Simulation summary

formula; case; functional; remark; result
bare TiN(100); one impact of a neutral 50 eV Ar atom, incident along the normal, on a line that passes 0.63 Å from N at the top and 1.49 Å from Ti 0.2 Å below the top, slab at 0 K, depths below the host's highest atom, negative above it; r2SCAN molecular dynamics; one trajectory, not a mean; "slab kinetic energy at 0.8 fs 0.00 eV; slab kinetic energy at 5 fs 0.00 eV; slab kinetic energy at 9.2 fs 0.00 eV; slab kinetic energy at 13.4 fs 0.11 eV; slab kinetic energy at 17.9 fs 1.81 eV; slab kinetic energy at 23.3 fs 8.03 eV"
H/Si(100)-(2×1) (two H per dimer, one on each atom); one impact of a neutral 50 eV Ar atom, incidence angle 75° to the normal, impact parameters 1.98 Å (H, 1.4 Å above the top) and 1.01 Å (H, 1.4 Å above the top), 0 K, depth zero at the highest host atom, positive inward, negative outward; r2SCAN molecular dynamics; one trajectory, not a mean; "slab kinetic energy at 26 fs 0.07 eV; slab kinetic energy at 30.2 fs 0.15 eV; slab kinetic energy at 36.2 fs 1.20 eV; slab kinetic energy at 74.1 fs 1.59 eV; slab kinetic energy at 125.2 fs 4.84 eV; slab kinetic energy at 176 fs 7.02 eV"